{"formula": "Mg3Rh3Ge", "sg": "R-3m", "case": "neutral v_Mg center, 28-atom host supercell, chemical potentials taken from the elemental phases", "xc": "HSE06 hybrid DFT", "remark": "doubtful: it includes the strain energy of another functional's geometry", "formation energy [eV]": 2.77}
{"formula": "ZrCoNiSn", "sg": "F-43m", "case": "(110) surface, 8.8 Å film", "xc": "DFT (PBEsol)", "computed band gap [eV]": 0.00}